DFT results

With DFT (r2SCAN), we obtain for an O atom (neighbours Ga at 1.80 Å (which has 4 O), Ga at 1.85 Å (4 O), In at 2.22 Å (6 O); 3.24 Å from the defect) at an O vacancy holding one H (charge +1; as H on metal; the missing O was bonded to 3 Ga; nearest metals Ga at 1.9 Å, Ga at 1.9 Å, Ga at 2.6 Å, In at 3.2 Å and Ga at 3.3 Å) in amorphous In-Ga-O with In:Ga = 1:2 (remark: such values missed their lab check; a learned potential made the glass; the sign means little, as η is near 1) a NQCC C_Q for ¹⁷O of -4.03 MHz and an electric-field-gradient (EFG) asymmetry η of 0.90.
With LAK on r²SCAN geometries, we obtain for an O atom (bonded to 4 In at 2.14 to 2.18 Å) in amorphous In-Ga-Zn oxide (In:Ga:Zn = 3:2:1) (defect-free, quenched sample 3) (remark: such values missed their lab check; a learned potential made the glass) a NQCC C_Q for ¹⁷O of -2.51 MHz.
With HSE06 on r²SCAN geometries, we obtain for an O atom (neighbours In at 2.07 Å (which has 6 O), In at 2.10 Å (4 O), In at 2.11 Å (5 O); 2.62 Å from the defect) at an O vacancy holding one H (charge -1; as H on metal; the missing O was bonded to 4 In; nearest metals In at 1.7 Å, In at 2.3 Å, In at 2.4 Å, In at 2.7 Å and In at 3.2 Å) in amorphous In-Ga-O with In:Ga = 3:1 (remark: such values missed their lab check; a learned potential made the glass; it may ionize in a larger cell; metals trap two of the electrons, and in HSE06 such forms are almost never as stable as charge +1) a NQCC C_Q for ¹⁷O of 4.47 MHz and an electric-field-gradient (EFG) asymmetry η of 0.58.
With DFT (r2SCAN), we obtain for an O atom (bonded to 1 In and 3 Zn; 3.88 Å from the defect) at interstitial H (charge -1; as a hydroxyl; nearest metals Zn at 2.6 Å, Zn at 2.6 Å, In at 2.7 Å, In at 2.7 Å and Zn at 3.0 Å) in amorphous In-Zn oxide (In:Zn = 1:1) (remark: such values missed their lab check; a learned potential made the glass; it may ionize in a larger cell; metals trap two of the electrons, and in HSE06 such forms are almost never as stable as charge +1; includes a lasting rearrangement of the glass) a NQCC C_Q for ¹⁷O of -1.75 MHz and an electric-field-gradient (EFG) asymmetry η of 0.12.
Calculations on an O atom (bonded to 3 In and 1 Ga; 2.59 Å from the defect) at an O vacancy with one H 2.8 Å away (charge -1; as H on metal; the missing O was bonded to 3 In and 1 Ga; the metals nearest to the vacant site are Ga at 1.4 Å, In at 2.0 Å, In at 2.5 Å, In at 3.6 Å and Ga at 3.9 Å) in amorphous In-Ga-Zn oxide (In:Ga:Zn = 3:1:1) with LAK on r²SCAN geometries (remark: such values missed their lab check; a learned potential made the glass; metals trap two of the electrons, and in HSE06 such forms are almost never as stable as charge +1) yield a NQCC C_Q for ¹⁷O of 2.64 MHz.
Calculations on an O atom (bonded to 3 In and 1 Zn; 3.07 Å from the defect) at an O vacancy holding one H (charge +1; as H on metal; the missing O was bonded to 1 In and 2 Zn; nearest metals Zn at 1.9 Å, In at 1.9 Å, Zn at 2.4 Å, In at 3.4 Å and In at 3.5 Å) in amorphous In-Zn-O with In:Zn = 2:1 with LAK on r²SCAN geometries (remark: such values missed their lab check; a learned potential made the glass) yield a NQCC C_Q for ¹⁷O of 3.05 MHz.
With r²SCAN with semicore states, we obtain for an O atom (bonded to 2 Ga and 1 Zn at 1.83 to 1.93 Å) in amorphous Ga-Zn oxide (Ga:Zn = 5:1) (defect-free, quenched sample 7) (remark: such values missed their lab check; a learned potential made the glass) a NQCC C_Q for ¹⁷O of 5.75 MHz.
Calculations on an O atom (bonded to 4 Zn; 3.07 Å from the defect) at an O vacancy with one H 3.8 Å away (charge -1; as H on metal; the missing O was bonded to 1 In, 1 Ga and 2 Zn; the metals nearest to the vacant site are Zn at 1.6 Å, In at 1.6 Å, Zn at 2.1 Å, Zn at 2.4 Å and Ga at 2.9 Å) in amorphous indium gallium zinc oxide with an atomic ratio of In:Ga:Zn = 1:1:4 with LAK on r²SCAN geometries (remark: such values missed their lab check; a learned potential made the glass; it may ionize in a larger cell; metals trap two of the electrons, and in HSE06 such forms are almost never as stable as charge +1) yield a NQCC C_Q for ¹⁷O of -2.41 MHz.